- Cu3Ni2Y2 (C2/m): PBEsol formation energy from the elements -0.25 eV per atom
- Pd3NaSi2 (Imm2), neutral vacancy on the silicon sublattice (V_Si) (site 2 of 2), 36-site supercell, all Δμ = 0 relative to the elemental phases: r2SCAN+SOC (remark: doubtful: it includes the strain energy of another functional's geometry) defect formation energy 2.08 eV
- CuPtLa2Ge4 (C2), substitutional potassium impurity at the lanthanum site (K_La) (next to 4 Cu, 10 Ge and 1 Pt), site fraction 1/8: HSE06 D(E) averaged from about 0.4 eV below to about 0.4 eV above E_F 0.274 states/eV per atom
- Ga6CuPd5 (Cmmm), (0 1 0)-oriented surface, 13.0 Å slab: PBEsol D(E) averaged from about 0.2 eV below to about 0.2 eV above E_F 0.330 states/eV per atom
- Al2Ga3In3N8 (Pm), neutral vacancy on the nitrogen sublattice (V_N) (site 2 of 8), 32-atom supercell: r²SCAN computed widest gap in the density of states around E_F 1.806 eV, computed occupied-unoccupied gap 0.000 eV
- Zn5Mg2O7 (Imm2), substitutional copper impurity at the zinc site (Cu_Zn) (site 1 of 3), site fraction 1/10: r2SCAN+D3(BJ) net spin magnetization integrated over the cell 1 μ_B, maximum site-projected spin moment 0.657 μ_B
- Ag2GeSSe2 (Cmc2_1), (1 0 0)-oriented surface, 12.1 Å slab: r²SCAN IP 5.64 eV
- nickel diselenide (I4_1/amd), (1 1 0)-oriented surface, 9.7 Å slab: HSE06 (remark: doubtful: it includes the strain energy of another functional's geometry) specific surface energy 0.36 J m⁻²
- Ti2WPd3Ge3 (Amm2), neutral Ge vacancy (next to 6 Pd, 2 Ti and 1 W), 36-atom cell: HISS D(E) averaged from about 0.4 eV below to about 0.4 eV above E_F 0.429 states/eV per atom
- Al4CuNi2Co (P4mm), neutral aluminum-on-cobalt antisite (Al_Co), 32-site supercell, all Δμ = 0 relative to the elemental phases: PET-OMat-S (machine-learned potential) defect formation energy 1.82 eV
- CaSrBa2 (P4mm), substitutional cesium impurity at the barium site (Cs_Ba) (next to 8 Ba, 4 Ca and 2 Sr), site fraction 1/16: MACE-MPA-0 (machine-learned potential) (remark: doubtful: it relaxed to a cell whose proportions differ from the given one's by over 8%) ΔE_sub 0.67 eV
- Cr3KO8 (P-1), neutral vacancy on the oxygen sublattice (V_O) (site 1 of 3), 36-site supercell, all Δμ = 0 relative to the elemental phases: HSE06 defect formation energy 3.05 eV